Simulation summary

compound, case, theory, remark, log10 of the uptake selectivity for W(110) over Si3N4 (ratio of rates) at 150 °C, log10 of the uptake selectivity for W(110) over Si3N4 (ratio of rates) at 250 °C, log10 of the uptake selectivity for W(110) over Si3N4 (ratio of rates) at 350 °C
"bare W(110) vs. amorphous Si3N4 (4.3 nm⁻² NH2, 4.3 nm⁻² NH)", "initial uptake of tricarbonyl(cycloheptatriene)molybdenum after the inhibitor acetic acid (100 Pa; a layer with a one-molecule gap in each cell wherever it stays), precursor supplied at 10 Pa", transition-state theory on r²SCAN+rVV10 (no better than guessing on published processes), "this method missed its lab check on sticking probabilities; first steps on ideal surfaces, not a film's selectivity; one patch of a glass that a learned potential made; the slab has a lower form; this approach missed its lab check on selectivity; uptake on Si3N4 is rough; uptake on W(110) is rough", -7.8, -7.0, -6.3